Calculated properties

At the DFT-PBE level, Co<sub>Ni</sub> in Fe<sub>2</sub>PtNi (No. 65) (with 12.5% cobalt) shows a lattice constant a of 5.219 angstrom, a unit-cell parameter b of 7.378 angstrom, a unit cell dimension c of 2.657 angstrom, an average nearest-neighbor distance at the 12-coordinate dopant site of 2.621 angstrom and a relative variation of the volume per atom of 0.139 %.
At the PET-OMAD-S (machine-learned potential) level, La substituting for Zr in Hf2ZrTiO8 (I-42m) (1 in 4) shows a substitutional energy of 4.77 eV.
According to r2SCAN+D3(BJ), a sheet of β-GaS (P63/mmc) (3 layers) has an ionization energy of 6.11 eV. As measured, GaS (P63/mmc) has an ionisation energy of 6.5 eV.
According to HSEsol, ordered Mg<sub>0.75</sub>Hg<sub>0.25</sub>O (No. 65) has a computed widest DOS gap near the Fermi level E<sub>F</sub> of 1.930 eV and a computed E<sub>LUMO</sub> − E<sub>HOMO</sub> of 1.930 eV.
At the DFT-PBEsol level, a (11-20)-oriented surface of HfSiC<sub>2</sub> (No. 160) (d<sub>slab</sub> = 9.8 Å) shows an ionization energy of 3.78 eV.
According to DFT-r2SCAN, Mg3WO6 (P21/c) has a mean nearest-neighbour (NN) distance of magnesium for a coordination number of 6 of 2.152 angstrom.
According to HSEsol, 1T-SnSe2 (P-3m1) has a computed bandgap energy of 0.93 eV. As measured, it has a band gap of 1.0 eV (CdI2 type (C6), indirect).
At the MEAM (force field) level, CoCu (No. 164) shows a C44 of 51.59 GPa, a Poisson's ratio ν<sub>H</sub> in the Hill approximation of 0.335, a polycrystalline longitudinal sound velocity of 5.458 km s⁻¹, a transverse acoustic velocity v<sub>T</sub> in polycrystalline form of 2.716 km s⁻¹ and a Debye temperature from elastic constants of 402.2 K.